Calculated properties

Cs2NiRhS4 [P2/m], 3 + 3 superlattice / r2SCAN meta-GGA / average bond length from Rh to its 6 closest atoms: 2.420 angstrom / average bond length from Ni to its 6 closest atoms: 2.420 angstrom